First-principles data

monoclinic HfO2 (P21/c), Ta on Hf's site next to Zr on Hf's site, charge 0, spin 1/2, about C1 symmetry, nucleus: Hf with 7 O at 2.04 to 2.25 Å, 3.44 Å from the atom with the most spin / DD-PBE0 on HSE06 geometries / Voronoi spin population of the atom: 0.007 electrons
4H-silicon carbide, Ti–Si complex (Ti_Si–Si_C), 4H polytype, charge +3, spin 1/2, on the quasi-cubic site of C and the quasi-cubic site of Si, about Cs symmetry, nucleus: Si with 4 C at 1.88 to 1.91 Å, 5.08 Å from the atom with the most spin, mean of 2 alike / r2SCAN on HSE06 geometries (remark: the ground state is unsure) / Voronoi spin population of the atom: 0.014 electrons